Simulation summary

Ni4Cu3 (I4/mmm), -0.75% biaxial strain in the (001) plane
functional: DFT-HSE06
theoretical band gap: 0.00 eV

CsCl-type FeSi, -1% [001] uniaxial strain
functional: DFT-r2SCAN
density of states within about 0.2 eV of the Fermi level: 0.268 states/eV per atom
energy relative to the unstrained cell: 1.461 meV/atom
uniaxial stress, positive in tension: -4.641 GPa